r2SCAN predicts that Bi1 Fe1 Nb1 O6 Sr1 in R3, #146 ((0001)-plane biaxial strain: -2.25%) has a max. atomic spin moment ms of 3.533 μ_B, an E(ε) − E(0) of 11.18 meV per atom and a mean in-plane stress σ∥ (positive = tensile) of -6.070 GPa.